Simulation summary

[a learned potential, on slabs that it relaxed and DFT didn't] K1 Li1 S30 Se6 Ta2 W16 (space group P-3m1, #164): mean surface energy γ of the equilibrium morphology (slabs relaxed by ML force field, not by DFT) = 0.39 J m-2, relative area of the predominant {hkl} family on the equilibrium crystal shape (ECS), from MLIP-optimized slabs without DFT reoptimization = 79 %, flatness of the Wulff construction from slabs optimized with a machine-learned interatomic potential and not with DFT = 8.52, elongation of the Wulff construction from slabs optimized with a machine learning interatomic potential but not with DFT = 1, ECS sphericity from MLFF-relaxed slabs without DFT relaxation = 0.49